Calculated properties

Formula & Theory & Remark & Activation barrier from the separately adsorbed reactants [eV] \\
\hline
surface reaction Ir(CH₂CHCH₂)(ads) + H(ads) → Ir(ads) + CH₃CHCH₂(ads) on Ir(100) & optB88-vdW//rev-vdW-DF2 & the same calculation in rev-vdW-DF2 missed its lab check; the saddle is only one stage's, and another may be higher; DFT didn't follow the whole path; an earlier saddle may be higher & 1.16 \\
Al(CH₃)₂ClF* + ZrF₃* → Zr(CH₃)F₃* + Al(CH₃)ClF* on the Al-terminated D023 ZrAl₃(110) surface & optB88-vdW//rev-vdW-DF2 & the same calculation in rev-vdW-DF2 missed its lab check; the saddle is only one stage's, and another may be higher; the barrier may be too low, as DFT didn't follow the whole path; DFT didn't follow the whole path & 0.93 \\